First-principles data

compound  symmetry  functional  remark  volume [Å³/atom]
Ti2SnPtS8  P3m1  GFN1-xTB (tight binding)  doubtful: it relaxed to a cell whose proportions differ from the given one's by over 8%  17.1
NbVRu3Pb2  R3m, rhombohedral  GGA-PBEsol  -  17.2